Simulation summary

Task: estimate the SevenNet-0 (machine-learned potential) result for Sc2AlGaO6 (#146).
Answer: elastic Debye temperature θ_D 642.3 K

Q: What does r2SCAN give for HfSnS4 (#74)?
A: The effective mass of electrons is 0.24 m_0.

Q: What does SevenNet-l3i5 (machine-learned potential) give for B2PN (P-4m2) (remark: doubtful: it relaxed to a cell whose proportions differ from the given one's by over 8%)?
A: The B_0 is 252 GPa.

Task: estimate the r2SCAN result for C15 Au2Bi (remark: doubtful).
Answer: N(E) within ~0.4 eV of E_F 0.205 states/eV per atom

Task: estimate the GFN1-xTB (tight binding) result for GaAl2PAs2 (#8).
Answer: B_0 65 GPa

Q: What does LDA give for SbInSe2Te (Cm)?
A: The volume per atom is 26.6 A^3/atom.

Task: estimate the PBEsol result for a (001) slab of Sn4Ge3 (#12) (film thickness 12.3 Å).
Answer: work function φ 4.14 eV

Q: What does LDA give for a (11-20) slab of In4NAs3 (#160) (film thickness 4.1 Å)?
A: The VBM depth below vacuum is 5.48 eV.

Q: What does PBE give for a (001) slab of Zr2Ag (#139) (film thickness 6.1 Å)?
A: The surface formation energy is 2.29 J/m².

Task: estimate the PBEsol result for a neutral vacant Se site (Va(Se)) (site 2 of 2) in a sheet of Ga6Se3Te2S (36-atom cell, μ_i = μ_i(pure element)).
Answer: formation energy E_f 2.89 eV

Task: estimate the PET-MAD-S 1.6 (machine-learned potential) result for a (100) slab of Sc2InN3 (#12) (film thickness 14.2 Å).
Answer: surface formation energy 2.47 J/m²

Task: estimate the PBEsol result for a freestanding sheet of PbBrI (#156) (2-layer) (remark: doubtful).
Answer: CBM depth below vacuum 3.67 eV

Task: estimate the PBEsol result for N substituting for O (next to 4 Y) in LaYO3 (P-3m1) (5.56% N).
Answer: total magnetization of the cell 1 μ_B and largest atomic spin magnetic moment 0.532 μ_B

Q: What does RPBE give for a (111) slab of antifluorite Be2B (film thickness 7.9 Å) (remark: doubtful: it includes the strain energy of another functional's geometry)?
A: The surface formation energy is 2.09 J/m².

Task: estimate the PET-OMat-S (machine-learned potential) result for a neutral W interstitial in TaW2MoSe8 (Pmm2) (24-atom cell, from the pure elements) (remark: doubtful: it includes the strain energy of another functional's geometry).
Answer: formation energy E_f 2.91 eV

Q: What does PBE give for a neutral C interstitial (C(i)) in TaNbS4 (#187) (24-atom cell, μ_i = μ_i(pure element)) (remark: doubtful: it includes the strain energy of another functional's geometry)?
A: The formation energy E_f is 3.19 eV.